Simulation summary

| Formula | Space group | Case | Theory | Remark | Overall reaction energy, normalized per atom removed [eV] |
|---|---|---|---|---|---|
| periodic bulk crystal of GaF$_3$ | R-3c | etch reaction GaF3(s) + iPrOH(g) → GaF2(OiPr)(g) + HF(g) | ωB97M-V//r2SCAN+rVV10 | only r2SCAN+rVV10 has a lab check's verdict | 2.88 |
| bulk PdCl2 | Pnnm | etch reaction PdCl2(s) + HI(g) → PdClI(g) + HCl(g) | HSE06-D3(BJ)//r2SCAN+rVV10 | only r2SCAN+rVV10 has a lab check's verdict; another spin state is close in energy | 2.50 |
| fluorinated m-HfO$_2$($\bar{1}$11), F areal density 18.3 × 10¹⁴ cm⁻² | - | reaction Hf* + 4 F* + 4 CH3SH(g) → Hf vacancy + Hf(SCH3)4(g) + 4 HF(g) at a top Hf atom (originally bonded to 6 F; already out on the surface, 6.3 Å from its lattice site), rebuilt surface structure, A$_{cell}$ = 1.31 nm² | HSE06-D3(BJ)//r2SCAN+rVV10 | r2SCAN+rVV10 missed its lab check on which materials etch; the surface has many rebuilt forms, and lower ones may exist; the surface is metastable, as it has a lower form | 5.70 |
| HfOF$_2$ (amorphous) | - | reaction Hf* + 4 F* + PMe3(g) → Hf vacancy + HfF4(PMe3)(g) at a top Hf atom (originally bonded to 6 F), in-plane supercell area: 1.39 nm2 | r2SCAN+rVV10 | not checked against measurements; one site of one small amorphous model | 1.96 |